Calculated properties

Crystal & Symmetry & Functional & Bulk modulus [GPa] \\
\hline
Li4BaSb2 & R-3m & DFT-PBEsol & 31 \\
Sc2Se2Te & Immm, orthorhombic & DFT (LDA) & 49 \\
Sc2CuAl3 & Cm & MACE-MPA-0 (machine-learned potential) & 79 \\
BaBiAsO6 & P312, trigonal & DFT (LDA) & 101 \\
Li2PdSb & F-43m, cubic & DFT-PBEsol & 76 \\
BeAg2SnTe4 & I-42m, tetragonal & DFT-PBEsol & 49 \\
CoGaGe & F-43m, cubic & DFT-PBEsol & 140 \\
NiCo2Pt & P4/mmm, tetragonal & DFT-HSE06 & 157 \\